DFT results

r²SCAN predicts that Ca2MnFe2O8 (space group C2) has a density of 4.14 g/cm3, a formation energy ΔE_cp relative to the most competing phases of 17 meV per atom and a crystal binding energy relative to isolated atoms of 5.24 eV per atom. r²SCAN+U gives Ba2CoO6Si (space group P21) a density of 4.61 g/cm3 and a formation energy ΔE_cp relative to the most competing phases of 102 meV per atom. r²SCAN gives As6Ba3Mn2Ni4 (space group I4/mmm) a density of 6.31 g/cm3, a formation energy ΔE_cp relative to the most competing phases of 4 meV per atom, a crystal binding energy relative to isolated atoms of 4.05 eV per atom and a density of states at the Fermi energy of 0.50 per eV per atom. r²SCAN predicts that CuO4Rb4 (space group P-1) has a density of 4.15 g/cm3, a formation energy ΔE_cp relative to the most competing phases of 67 meV per atom and a crystal binding energy relative to isolated atoms of 3.12 eV per atom. PBE predicts that HgS (space group Pa-3) has a density of 7.97 g/cm3, a formation energy ΔE_cp relative to the most competing phases of 98 meV per atom, a crystal binding energy relative to isolated atoms of 1.68 eV per atom and a density of states at the Fermi energy of 0.02 per eV per atom. In the lab, HgS (cinnabar, P3121) shows a density of 8.176 g/cm³ (298 K, artificial). In the lab, HgS (phase not stated) shows a cohesive energy of 95 kcal/mol. r²SCAN predicts that Ni5Si2Te8 (space group R-3m) has a density of 7.07 g/cm3, a formation energy ΔE_cp relative to the most competing phases of 26 meV per atom, a crystal binding energy relative to isolated atoms of 3.62 eV per atom and a density of states at the Fermi energy of 0.51 per eV per atom. r²SCAN gives As2BeCa (space group P21/m) a density of 4.31 g/cm3, a formation energy ΔE_cp relative to the most competing phases of 14 meV per atom, a crystal binding energy relative to isolated atoms of 3.70 eV per atom and a density of states at the Fermi energy of 0.02 per eV per atom. PBE predicts that Na2O4W (space group C2/c) has a density of 5.31 g/cm3, a formation energy ΔE_cp relative to the most competing phases of 80 meV per atom and a crystal binding energy relative to isolated atoms of 5.39 eV per atom.